diamond cubic silicon, Co-Sn pair (Coᵢ–Sn_Si), charge +1, spin 1, about C2v symmetry, nucleus: Si with 4 Si at 2.36 to 2.39 Å and 1 Co at 2.70 Å, 2.7 Å from the atom with the most spin by DD-PBE0 on HSE06 geometries (remark: the isotropic part lacks core polarization) => isotropic ²⁹Si hyperfine coupling a -5.97 MHz, axial ²⁹Si hyperfine coupling b (A∥ = a + 2b) 0.87 MHz
3C-silicon carbide (F-43m), vacancy-C pair (V_Si–C_Si), 3C polytype, charge -1, spin 3/2, about Cs symmetry, nucleus: Si with 4 C at 1.87 to 1.91 Å, 1.89 Å from the atom with the most spin, mean of 2 alike by r2SCAN on HSE06 geometries (remark: the isotropic part lacks core polarization) => isotropic ²⁹Si hyperfine coupling a 11.4 MHz, axial ²⁹Si hyperfine coupling b (A∥ = a + 2b) 0.26 MHz